Simulation summary

Task: estimate the DFT (r2SCAN) result for LuScN2 (P3m1).
Answer: formation energy per atom -2.1 eV per atom

Q: What does DFT (LDA) give for tetragonal Ag₃Pt₄ (I4/mmm, tetragonal) (remark: doubtful: it includes the strain energy of another functional's geometry)?
A: The formation energy per atom is 0.0 eV per atom.

Q: What does DFT (LDA) give for tetragonal Ni₂IrNbTa₂ (I4mm, tetragonal)?
A: The cell volume per atom is 14 Å³/atom.

Task: estimate the DFT (r2SCAN) result for TlCu2InCl6 (R-3) (at 4 GPa).
Answer: calculated lowest direct bandgap 2.077 eV

Q: What does DFT (r2SCAN) give for monoclinic Ga₄InAgTeS₃Se₄ (Cm, monoclinic)?
A: The formation energy per atom is -0.6 eV per atom.

Task: estimate the r2SCAN+D3(BJ) result for trigonal Hf₃SSe₂Te₃ (P3m1, trigonal) ((0001) biaxial strain, ε∥ = -4.5%, ε⊥ = 0).
Answer: mean nearest-neighbor separation 2.697 Å, shortest Te–X distance (X in the first shell) 2.824 Å and maximum distance from Te to its first-shell neighbors 2.855 Å

Q: What does r2SCAN+D3(BJ)-ATM give for rhombohedral HfSrF₆ (R3̄m, rhombohedral)?
A: The static dielectric constant ε0 is 22.

Task: estimate the EAM (force field) result for FePd2Cu (P4/mmm) (+0.75% uniaxial strain along [001]).
Answer: total energy per atom referenced to zero strain 0.128 meV/atom and σ (uniaxial, tension positive) 0.426 GPa

Q: What does vdW-DF3-opt1 give for ReAlGe (P4/nmm)?
A: The calculated band gap Eg is 0.2 eV.

Task: estimate the DFT (PBEsol) result for monoclinic Cu₂ScYTe₄ (P2/m, monoclinic).
Answer: G_VRH 24.22 GPa, Hill-averaged Young's modulus 62.15 GPa, ν_VRH 0.283, polycrystalline longitudinal elastic wave velocity vl 3.606 km/s, shear sound speed (polycrystalline) 1.983 km/s and Debye temperature from elastic wave velocities 222.2 K

Task: estimate the PET-OMat-S (machine-learned potential) result for tetragonal Ca₂Sr₂P₂S (I4/mmm, tetragonal).
Answer: cell volume per atom 29 Å³/atom

Q: What does DFT (PBEsol) give for tetragonal ZnAgLiSiSe₄ (I4̄, tetragonal)?
A: The hole conductivity effective mass (directional harmonic mean) is 0.825 m0, the G_VRH is 17.94 GPa, the Hill-averaged Young's modulus is 48.04 GPa, the elastic constant C11 is 65.74 GPa and the elastic constant C12 is 45.08 GPa.